DFT results

Within r2SCAN meta-GGA, La2Bi2O4SeS (Pm, #6) is found to have an atomic volume of 21 Å³ per atom.
Au2Zn (I4/mmm, #139) was studied in optB88-vdW, where its atomic volume equals 17 Å³ per atom.
Si5C3SnGe (Cm) was studied in OFR2, where its atomic volume equals 14 Å³ per atom.
Ti2MoGa (P4/mmm, #123) was studied in r2SCAN meta-GGA, where its atomic volume equals 16 Å³ per atom.
In3Ga2PAs4 (Imm2, #44) was studied in GGA-PBEsol, where its atomic volume equals 25 Å³ per atom.
TaTi3Sb2P2 (P3m1) was studied in r²SCAN+SOC, where its atomic volume equals 18 Å³ per atom.
Within HSE06 hybrid DFT, D03 Fe3Al is found to have an atomic volume of 13 Å³ per atom.
Within optB86b-vdW, W4Mo (P-1) is found to have an atomic volume of 16 Å³ per atom.
Hf4TiS6Se4 (P3m1, #156) (-1% uniaxial strain along [1-100]) was studied in r²SCAN+D3(BJ), where its atomic volume equals 23 Å³ per atom.
ScPd5P (P4/mmm, #123) was studied in HSE06 hybrid DFT, where its atomic volume equals 15 Å³ per atom.
Within HISS, RhPd (I41/amd) is found to have an atomic volume of 14 Å³ per atom.
HfPd5 (P2/m) was studied in r2SCAN meta-GGA, where its atomic volume equals 16 Å³ per atom.